Calculated properties

r²SCAN run on CdHgBr₄, 2D sheet, uniaxial ΔL/L0 = +0.8% along the in-plane direction orthogonal to a shortest lattice vector finished: valence band maximum below the vacuum level = 7.47 eV
r²SCAN run on SnBiSbTe4, sheet (remark: doubtful) finished: valence band maximum below the vacuum level = 5.16 eV
HSE03 run on PtSSe, 2D sheet (remark: doubtful) finished: valence band maximum below the vacuum level = 6.86 eV
HSE06@PBE run on SnSb₂Se₂Te₂, 2D sheet (remark: doubtful) finished: valence band maximum below the vacuum level = 4.82 eV
LAK run on PbPS₃, 2D sheet, both in-plane lattice constants changed by +1% finished: valence band maximum below the vacuum level = 6.50 eV
LDA run on Sn₃Se₅S, 2D sheet, both in-plane lattice constants changed by -1% finished: valence band maximum below the vacuum level = 6.29 eV
HSE03 run on SnSSe, 2D sheet, at the lattice parameters of TiSSe (remark: doubtful) finished: valence band maximum below the vacuum level = 5.02 eV
GGA-PBEsol run on MoSe₂, 2D sheet, both in-plane lattice constants changed by -1.5% finished: valence band maximum below the vacuum level = 5.30 eV
GGA-PBE run on GeCrTe₃, 2D sheet finished: valence band maximum below the vacuum level = 4.84 eV
HSE06@PBE run on ZrPtSSe₃, 2D sheet (remark: doubtful) finished: valence band maximum below the vacuum level = 5.87 eV
GGA-PBEsol run on HfZrN₂Br₂, 2D sheet, uniaxial ΔL/L0 = +1.5% along the in-plane direction orthogonal to a shortest lattice vector finished: valence band maximum below the vacuum level = 6.22 eV
GGA-PBEsol run on BiSbSeTe2, sheet, +4% biaxial strain in its plane (remark: doubtful) finished: valence band maximum below the vacuum level = 5.39 eV
GGA-PBE run on WSSe, 2D sheet, uniaxially strained by +1.5% along a shortest lattice vector (remark: doubtful) finished: valence band maximum below the vacuum level = 5.08 eV
WC run on In₂Ga₂Se₃Te, 2D sheet, both in-plane lattice constants changed by +3% (remark: doubtful) finished: valence band maximum below the vacuum level = 5.32 eV
GGA-PBEsol run on WMo₃O₁₂, 2D sheet, uniaxial ΔL/L0 = +1% along the in-plane direction orthogonal to a shortest lattice vector (remark: doubtful) finished: valence band maximum below the vacuum level = 8.06 eV
HSE run on As, 2D sheet finished: valence band maximum below the vacuum level = 5.00 eV
GGA-PBE run on Bi₂S₃, 2D sheet finished: valence band maximum below the vacuum level = 6.71 eV
r²SCAN run on MoTe2, sheet finished: valence band maximum below the vacuum level = 5.06 eV
GGA-PBE run on Nb₂MoWS₈, 2D sheet, both in-plane lattice constants changed by -0.5% finished: valence band maximum below the vacuum level = 5.89 eV
GGA-PBE run on CdCl₂, 2D sheet finished: valence band maximum below the vacuum level = 8.04 eV
GGA-PBEsol run on GeSe₂, 2D sheet, at the lattice parameters of GeS₂ finished: valence band maximum below the vacuum level = 4.19 eV
HSE run on CuSbBr₄, 2D sheet finished: valence band maximum below the vacuum level = 5.95 eV
r2SCAN+D3(BJ) run on SbP, sheet, +1.5% biaxial strain in its plane (remark: doubtful) finished: valence band maximum below the vacuum level = 4.63 eV
PBE+SOC run on InS, 2D sheet, ΔL/L0 = +1.5% along the in-plane direction orthogonal to a shortest lattice vector, other dimensions clamped finished: valence band maximum below the vacuum level = 6.19 eV